Simulation summary

Ba2ZrTiO6 [P4mm], -1.2% biaxial strain in the (001) plane; DFT (PBE); lattice constant a 4.102 Å; lattice constant c 8.386 Å; density 5.999 g/cm³; mean distance to the nearest neighbour 2.177 Å; shortest distance from Zr to its first shell of neighbours 2.054 Å; longest distance from Zr to its first shell of neighbours 2.338 Å